PBEsol+D3 gives Cs₂BaCaZnSe₄ (Cm, No. 8) (+3% (010) biaxial strain) a computed VBM–CBM gap of 1.64 eV.

GGA-PBEsol gives SrCd₂PbTeSe₃ (Pm, No. 6) a computed VBM–CBM gap of 1.02 eV.

r2SCAN+SOC predicts that Zr3C2 (P-3m1) has a computed VBM–CBM gap of 0.00 eV.

HSE gives MnIr7 (Fm-3m) (remark: not the ground state) a computed VBM–CBM gap of 0.00 eV.